Crystal; Symmetry; System; Method; Remark; Substitution energy [eV]
magnesium mercury zinc telluride MgHg₂Zn₃Te₆; P3m1; Al_Hg (site 2 of 2), 1 in every 8 substituted; DFT-PBEsol; doubtful; 0.0
rhodium copper silicide Rh₂CuSi; P4/mmm; In_Si, 1 in every 8 substituted; DFT-r2SCAN; -; 2.0
scandium cobalt indium germanide Sc₃CoIn₃Ge₂; P31m; Pb_Ge, 1 in every 6 substituted; SOGGA11; doubtful: it includes the strain energy of another functional's geometry; 1.0
yttrium rhodium gallium germanide Y₂Rh₃GaGe₄; P-4m2; Cd_Ga, 1 in every 4 substituted; r2SCAN+rVV10+SOC; doubtful: it includes the strain energy of another functional's geometry; 0.5
ScCuOS; R-3m; N substituting for O, 1 in 8; SevenNet-0 (machine-learned potential); -; 3.4
L21 TiCu₂Al; -; Ag_Al, 1 in every 8 substituted; SevenNet-0 (machine-learned potential); -; 1.0
intermetallic AgZnGa; P3m1; Al_Ga, 1 in every 9 substituted; DFT-PBEsol; -; 0.0
lanthanum nickel phosphide LaNiP; P6₃/mmc; Pd_Ni, 1 in every 12 substituted; DFT-HSE06; doubtful: it includes the strain energy of another functional's geometry; -0.6
zirconium tin selenide ZrSn₃Se₈; P2/m; In_Sn (site 1 of 2), 1 in every 9 substituted; PET-MAD-S 1.6 (machine-learned potential); doubtful: it includes the strain energy of another functional's geometry; 0.1
chalcopyrite MgSiP₂; -; Sn_Mg, 1 in every 10 substituted; DFT-r2SCAN; -; 3.0
monoclinic MgWO₄; -; Cu_Mg, 1 in every 4 substituted; DFT-PBEsol; -; 5.4
Nb₆CP₂; C2/m; vanadium-on-Nb substitution (14-fold site), 1 in every 18 substituted; r2SCAN+SOC; -; 0.5